Calculated properties

1. monoclinic Mo2S7SeW2 (Pm): rev-vdW-DF2 hole mass (harmonic mean over directions) 0.687 m_e
2. monoclinic O6TiZn2Zr (C2/m), -2% biaxial strain in the (001) plane: DFT-PBE hole mass (harmonic mean over directions) 0.920 m_e, energy relative to the unstrained cell 7.087 meV/atom, mean in-plane stress, positive in tension -4.487 GPa